Calculated properties

[HSE06 on r²SCAN geometries] amorphous Ga-Zn-O with Ga:Zn = 1:1, O atom (bonded to 1 Ga and 2 Zn; 2.37 Å from the defect) at an O vacancy holding one H (charge +1; as H on metal; the missing O was bonded to 2 Ga and 2 Zn; nearest metals Zn at 1.8 Å, Zn at 2.0 Å, Ga at 2.5 Å, Zn at 3.0 Å and Ga at 3.0 Å) (remark: such values missed their lab check; a learned potential made the glass): nuclear quadrupole coupling constant C_Q of ¹⁷O = 5.83 MHz
[ωB97X-D3(BJ)] gaseous TiCl4⁺, doublet, cation of: titanium tetrachloride: zero-point energy E_ZP = 0.154 eV, lowest harmonic vibrational frequency = 84 cm^-1, highest harmonic vibrational frequency = 594 cm^-1